Computed values

With PBEsol, we obtain for the (11-20) w-BN surface [P6_3mc, No. 186] (7.6-Å-thick slab) an average nearest-neighbor distance of 1.495 Å, a distance between the top and bottom atomic planes of the slab of 6.269 Å and a minimum atomic pair distance r_min of 1.414 Å.

With r2SCAN, we obtain for the (100) surface of In4GaSb5 [I-4m2] (7.0 Å film) a conduction band minimum below the vacuum level of 4.40 eV.

Calculations on Al3Cu2Ir [Cmmm, No. 65] with PET-OMat-S (machine-learned potential) yield an enthalpy of formation of -0.46 eV/atom.

Calculations on VTi2N3 [I4/mmm, No. 139] with PET-OMat-S (machine-learned potential) yield an enthalpy of formation of -1.53 eV/atom.

Calculations on a slab model of the (001) surface of W (thickness ~14 Å, Ti replacing the outermost W atoms) with PBE yield an electronic density of states near the Fermi level (within about 0.2 eV) of 0.802 states/eV per atom.

Calculations on a neutral Au-site vacancy (next to 12 Au) in Au7Cr [Fm-3m, No. 225] (supercell of 32 atoms, under chromium-rich conditions) with PBEsol yield an energy of formation of 0.50 eV.

With r2SCAN, we obtain for the (10-10) surface of wurtzite GaN [P63mc] (11.0 Å film) (remark: doubtful: it includes the strain energy of another functional's geometry) an E_surf of 2.03 J m⁻².

Calculations on ordered In0.4Al0.6As [Cm, No. 8] with PBEsol yield an a-axis length of 7.154 Å, a unit-cell parameter b of 4.131 Å and a lattice constant c of 17.04 Å.

Calculations on the (11-20) ordered Ga0.5Al0.5N surface [P3m1, No. 156] (7.9-Å-thick slab) with r2SCAN yield a conduction band minimum below the vacuum level of 3.26 eV.

When SiC (hexagonal, P63mc) is measured, the mean surface energy is 3 J/m². With PBEsol, we obtain for the (100) SiC surface [Ama2, No. 40] (5.7-Å-thick slab) an E_surf of 0.18 J m⁻².

Calculations on the (110) CuRu2Ti surface [P4/mmm, No. 123] (6.5-Å-thick slab) with PBEsol yield an electronic density of states near the Fermi level (within about 0.2 eV) of 1.155 states/eV per atom.

With PBE, we obtain for neutral interstitial Mg in Mg2CaLi [P4/mmm, No. 123] (32-atom supercell, elemental reference states) an energy of formation of 0.84 eV.